Ti$_6$NbMoC$_4$ in R3m, rhombohedral | GGA-PBEsol | elastic constant C33: 328.1 GPa | elastic constant C44: 39.54 GPa | Poisson's ratio (Hill average): 0.385 | longitudinal speed of sound in a polycrystal: 6.327 km/s | transverse speed of sound in a polycrystal: 2.732 km/s | elastic Debye temperature: 392.5 K